Computed values

CdSe<sub>3</sub>Zn<sub>2</sub> (#9), (010)-oriented surface; r2SCAN+rVV10; ionization energy 5.93 eV